[r2SCAN] lithium cobalt arsenide (LiCoAs) (Pnma, No. 62): energy of formation = -0.45 eV per atom
[r2SCAN+rVV10] cubic SrCsCl3 (Pm-3m, No. 221): energy of formation = -2.68 eV per atom
[r2SCAN] La5AcIn2 intermetallic (I4/mmm, No. 139): energy of formation = -0.36 eV per atom
[r2SCAN] barium palladium fluoride (BaPdF4) (I4/mcm, No. 140): energy of formation = -2.82 eV per atom
[r2SCAN+rVV10] barium zirconium titanium oxide (Ba3ZrTi2O9) (Cm, No. 8): energy of formation = -3.54 eV per atom
[r2SCAN] scandium zirconium fluoride (ScZrF7) (Amm2, No. 38): energy of formation = -4.09 eV per atom
[HSE06] Ba3AsN (P6_3/mmc, No. 194): energy of formation = -0.87 eV per atom
[r2SCAN+rVV10] Zr2Hf2C3Cl2 (P-3m1, No. 164): energy of formation = -1.47 eV per atom
[r2SCAN+rVV10] mercury uranium oxide (HgUO4) (Cmmm, No. 65): energy of formation = -2.31 eV per atom
[r2SCAN] silver gold oxide (Ag3AuO2) (R-3m, No. 166): energy of formation = -0.13 eV per atom
[HSE06] orthorhombic TiCaO3: energy of formation = -3.27 eV per atom [measured: formation enthalpy = -1658.5 kJ/mol (perovskite, 298 K)]
[r2SCAN] Pb2RhF7 (P21/c): energy of formation = -2.30 eV per atom
[HSE06] Pb2Ta2O7 (Cmc21): energy of formation = -2.31 eV per atom
[r2SCAN] sodium aluminum tungsten oxide (NaAlWO5) (Cc, No. 9): energy of formation = -2.62 eV per atom
[r2SCAN] Au3InBi2 intermetallic (P3m1, No. 156): energy of formation = -0.06 eV per atom
[r2SCANh] RbZnP (P63/mmc): energy of formation = -0.56 eV per atom
[optB86b-vdW] SrKSF (P4/mmm, No. 123): energy of formation = -2.44 eV per atom
[r2SCAN+rVV10] Na2ThF6 (P321): energy of formation = -3.87 eV per atom
[HSE06+D3] InSeCl (Cm): energy of formation = -0.94 eV per atom
[r2SCAN] tantalum vanadium carbide (TaV4C5) (I4/m, No. 87): energy of formation = -0.53 eV per atom
[r2SCAN] tetragonal YLiO2: energy of formation = -3.14 eV per atom
[vdW-DF-cx] Bi2ClF5 (Cm, No. 8): energy of formation = -2.21 eV per atom
[r2SCAN+rVV10] Ba2HgO2I2 (C2/m): energy of formation = -2.05 eV per atom
[r2SCAN+rVV10] TiP-type ZrAs: energy of formation = -1.35 eV per atom
[r2SCAN] radium palladium germanide (RaPd2Ge) (Pmmn, No. 59): energy of formation = -0.65 eV per atom
[r2SCAN] C15 Al2Ca (Fd-3m, No. 227): energy of formation = -0.37 eV per atom [measured: formation enthalpy = -100 kJ/mol, or -0.346 eV/atom]
[r2SCAN+rVV10] indium vanadium selenide (InVSe2) (P-6m2, No. 187): energy of formation = -0.69 eV per atom
[r2SCAN] strontium nickel hydride (SrNiH3) (Pm-3m, No. 221): energy of formation = -0.46 eV per atom
[PBE] YIrP (P63/mmc): energy of formation = -1.18 eV per atom
[r2SCAN] PbTl2GeI6 (R3, No. 146): energy of formation = -0.59 eV per atom
[r2SCAN] LiTiIn2 intermetallic (P4/mmm, No. 123): energy of formation = -0.29 eV per atom
[r2SCAN] Ti4Nb2O13 (C2/c): energy of formation = -3.15 eV per atom